DFT results

We ran r2SCAN+rVV10 on Mo(CO)6 adsorbed on a full inhibitor layer of trimethoxy(phenyl)silane (bound by SiPh(OMe)3 → SiC9H13O3* + ½ H2; 1.3 per nm²), less one molecule per cell, on clean Mo(110) surface (1.54 nm² cell) (remark: not checked against measurements; the adsorbed molecule has taken so much charge that it has all but reacted) and found that its molecular adsorption energy (negative if bound) is -5.32 eV.

When the reaction O-Hf(NMe2)3* + H2O → O-Hf(NMe2)2(OH)* + HNMe2 (co-reactant's ligand exchange; following O-H* + Hf(NMe2)4 → O-Hf(NMe2)3* + HNMe2; the grafted Hf is bonded to two O of the surface) on hydroxylated m-HfO2(-111) with 2.3 terminal and 2.3 bridging OH groups per nm² (1.31 nm² cell) is calculated with r2SCAN+rVV10, the Bader charge of the reacting Hf atom at the transition state is 2.56 e, the Bader charge of the reacting N atom at the transition state is -1.25 e, the Bader charge of the reacting O atom at the transition state is -1.23 e and the Bader charge of the reacting H atom at the transition state is 0.58 e.

We ran harmonic transition-state theory on optB88-vdW//rev-vdW-DF2 on the reaction CHNH* → CNH* + H* on Si-terminated C54-TiSi2(111) (remark: the same calculation in rev-vdW-DF2 missed its lab check on barriers; the surface itself rearranges) and found that its log10 of the backward rate constant in s⁻¹ (300 °C, per site at unit coverages) is 8.1.

We ran HSE06-D3//r2SCAN+rVV10 on HBr-adsorbed slab of hydroxylated β-Ga2O3(010) with 5.8 terminal OH and 5.8 bridging OH per nm² (coverage 0.73 per nm², reacted: split into Br (on Ga) and H (on O), 1 Br-H bond opened) (remark: not checked against measurements; other products may be lower) and found that its reactive adsorption energy from the gas (negative if exothermic) is -1.56 eV.

When silicon dangling bond with two N neighbors and one O neighbor, near the interface between Si(001) and Si4O5N2 (4.1 Å into the amorphous Si4O5N2 from interface 1, total charge 0, reaction: Si-H + HF → Si-F + H2) is calculated with HISS (remark: one path at one site in one model; an end point may not be fully relaxed; the path dips below its end; the products have a lower arrangement; not checked against measurements), the reaction energy (final less initial state) is -0.82 eV.

We ran DD-r2SCAN on substitutional Hg on the Si site in zinc-blende SiGe (F-43m, #216) (an ordered alloy, net spin 2 μB at charge 0 and 1 μB at charge -1) (remark: the spin is unsure) and found that its transition level above valence band (0/-1) is 0.34 eV and its transition level below conduction band (0/-1) is 0.76 eV.

When the W interstitial in Al7InN8 (Cm, #8) (an ordered alloy) is calculated with G0W0 from r2SCAN + r2SCAN relaxation energies (remark: a lower state may be missing; spin-orbit coupling matters here, and is left out; less sure for a partly filled d or f shell; a charge may not be stable; an unsure finite-size correction; the host's gap may be too narrow; not converged with the cell's size; not checked against measurements), the transition level above valence band (+6/+5) is 0.16 eV and the transition level above valence band (+5/+4) is 0.28 eV.

When one Ar atom in a-Si:H with 10 at.% H (H12Si108 model) is calculated with r2SCAN+rVV10 (remark: not checked against measurements; a learned potential made the glass), the solution energy at the lowest site (from the free gas, negative if bound, median over 5 cells) is 0.08 eV and the solution energy at the lowest site with zero-point energy (from the free gas, negative if bound, median over 5 cells) is 0.10 eV.

We ran LAK ΔSCF on r2SCAN geometries on an In atom (with a share of the trapped electrons; neighbours O at 2.16, 2.26 and 2.43 Å; nearest metal Zn at 2.92 Å; 3.52 Å from the defect) at interstitial H (charge -1; as a hydroxyl; nearest metals Ga at 2.4 Å, In at 2.7 Å, Ga at 2.7 Å, In at 2.9 Å and Ga at 3.2 Å) in a-InGaZnO4 cooled at a rate of 3 × 10¹² K/s (remark: not checked against measurements; a learned potential made the glass; it may ionize in a larger cell; metals trap two of the electrons, and in HSE06 such forms are almost never as stable as charge +1; without the cell's charged background, about 0.2 eV higher per unit of positive charge) and found that its core-level In 3d binding-energy shift (relative to its element's mean in the defect-free film) is -0.42 eV.

When NH2⁻ formation from Hf(NH2)3 by gas-phase DEA with loss of neutral Hf(NH2)2 is calculated with ωB97M-V//ωB97X-D3(BJ) (remark: not checked against measurements; the spin-orbit correction may lower a closed shell slightly too much), the thermochemical threshold energy at 0 K is 3.58 eV.

When the reaction Ni(CH2CHCH)(Cp)* → Ni(Cp)* + CH2CHCH* on Ni-terminated δ-Ni2Si(100) (axes b < a < c) is calculated with harmonic transition-state theory on RPBE//rev-vdW-DF2, the log10 of the forward rate constant in s⁻¹ (200 °C) is 9.7, the log10 of the forward rate constant in s⁻¹ (300 °C) is 10.3, the log10 of the forward rate constant in s⁻¹ (400 °C) is 10.8 and the log10 of the backward rate constant in s⁻¹ (300 °C, per site at unit coverages) is 9.0.

When substitutional Cr on the B site in cubic BAs (F-43m, #216) (charge +1, 2 unpaired electrons, no free-carrier scattering, 1e20 defects/cm³) is calculated with HSE06 (partly with r2SCAN force constants) + T-matrix and Boltzmann transport (remark: the same calculation in r2SCAN missed its lab check on dopants that give free carriers; leaves out scattering by the defect's spin or reorientation; from a small supercell, whose images affect the defect strongly), the mean phonon-defect scattering rate from the force-constant change alone (1.5 THz) is 1.1 ns⁻¹, the mean phonon-defect scattering rate from the force-constant change alone (2 THz) is 4.6 ns⁻¹, the mean phonon-defect scattering rate from the force-constant change alone (3 THz) is 220 ns⁻¹, the mean phonon-defect scattering rate from the force-constant change alone (4 THz) is 110 ns⁻¹, the mean phonon-defect scattering rate from the force-constant change alone (6 THz) is 78 ns⁻¹ and the mean phonon-defect scattering rate from the force-constant change alone (8 THz) is 60 ns⁻¹.

When the 180° DW on (11-20) in wurtzite-type LiI (the armchair inversion boundary, at -3% biaxial strain across the polar axis) is calculated with r2SCAN+rVV10 (remark: not checked against measurements; small changes of the gap are unreliable), the computed band gap (of a single domain, on the supercell's k-mesh) is 5.0 eV, the computed band gap (with the walls, on the supercell's k-mesh) is 5.0 eV, the valence band edge relative to a single domain's is 0.01 eV and the conduction band edge relative to a single domain's is 0.02 eV.

When the etch step (*N)3SiF + HF(g) → (*N)2SiF2 + *NH (HF breaking the Si-N back bond) on a-Si3N4 with coverages of 4.3 nm⁻² for F and 4.3 nm⁻² for NH (at the Si that starts bonded to F at 1.58, N at 1.73, N at 1.77 and N at 1.80 Å, whose 1.80 Å bond breaks, 1.16 nm² cell) is calculated with HSE06-D3(BJ)//r2SCAN+rVV10 (remark: its edge-sharing tetrahedra may be unusually reactive; one patch of a glass that a learned potential made; one site of one small amorphous model; the surface is metastable, as it has a lower form), the computed gap of the thin slab with its surface states (with the products adsorbed) is 5.05 eV.

When an isolated pair of neutral Mg and Sr atoms (lowest electronic state found, classical scattering by the repulsive part of the potential, by centre-of-mass energy) is calculated with scalar-relativistic Hartree-Fock (remark: not checked against measurements), the momentum-transfer cross section (at 100 eV) is 3.88 Å², the momentum-transfer cross section (at 300 eV) is 2.05 Å², the momentum-transfer cross section (at 1000 eV) is 0.987 Å² and the momentum-transfer cross section (at 3000 eV) is 0.450 Å².

We ran HSE06 + Boltzmann transport with a constant mean free path on NiAs-type SnIr (r2SCAN structure) (remark: the same calculation in r2SCAN missed its lab check; a component's sign depends on the scattering that is assumed) and found that its ordinary weak-field Hall coefficient at 295 K (negative if electron-like) (field along a) is -0.722 ×10⁻¹⁰ m³/C, its ordinary weak-field Hall coefficient at 295 K (negative if electron-like) (field along c) is -0.439 ×10⁻¹⁰ m³/C and its ordinary weak-field Hall coefficient at 295 K (negative if electron-like) (averaged over directions) is -0.628 ×10⁻¹⁰ m³/C.